First-principles data

The band of the bend of OH bonded to two Hf (the 2nd highest in wavenumber of 5 such; one mode per cell) at the reacting site before the step O-H* + RuCp2 → O-Ru(C5H5)* + CpH on hydroxylated monoclinic HfO2(-111), with 2.3 terminal OH and 2.3 bridging OH per nm² (1.3 nm² cell) was studied in r2SCAN+rVV10 (remark: such values missed their lab check in r2SCAN+rVV10), where its ω_harm equals 949 cm^-1 and its harmonic freq. (deuterated, H → D) equals 690 cm^-1.

The band of the O-H stretch of hydrogen-bonded OH bonded to Hf and Si (mixed with the O-H stretch of hydrogen-bonded OH bonded to Si; one mode per cell) at the reacting site after the step O-HfI3* + H2O → O-HfI2(OH)* + HI (earlier: HfI4 binds at O-H and loses I as HI) on α-cristobalite SiO2(101) with a single-silanol density of 4.9 nm⁻² (1.6 nm² cell) was studied in rev-vdW-DF2 (remark: such values missed their lab check in r2SCAN+rVV10; the product may have lower forms), where its ω_harm equals 3356 cm^-1.

A gain peak (mostly the N-H stretch of hydrogen-bonded NH bonded to two Si; the higher in wavenumber of 2 such) in the infrared difference spectrum (after less before, reacting groups only, field normal to the surface, 20 cm-1 line width) of the step N-H* + SiHCl3 → N-SiHCl2* + HCl on (0001)-oriented β-Si3N4 with 6.0 NH2 and 6.0 NH surface species per nm² (1.5 nm² cell) was studied in r2SCAN+rVV10 (remark: such values missed their lab check in r2SCAN+rVV10; the product may have lower forms), where its ω_harm equals 3312 cm^-1.

Within PBEsol, the band of the bend of OH bonded to two Zn (the lower in wavenumber of 2 such; one mode per cell) at the reacting site before the step O-H* + O-AlCl2* → (O)2AlCl* + HCl (earlier: AlCl3 monomer binds at O-H and loses Cl as HCl) on amorphous InGaZnO4 slab bearing 6.9 OH per square nanometer of surface (1.2 nm² cell) (remark: such values missed their lab check in r2SCAN+rVV10; one small patch, and a learned potential made the glass; other bonds also changed, which the equation doesn't show) is found to have an ω_harm of 743 cm^-1.

The B(Ga)-Va(Ga) associate in wurtzite gallium(III) nitride (charge -2, C1 symmetry, local vibrational mode: the 2nd highest of 5 found about its light atoms, in a phonon gap) was studied in r²SCAN (remark: its lab check passed, but had no case like this; the defect has a further local mode, which wasn't calculated), where its harmonic vibrational wavenumber equals 480 cm^-1 and its mode wavenumber in the harmonic approximation (defect B as B-10 rather than B-11) equals 483 cm^-1.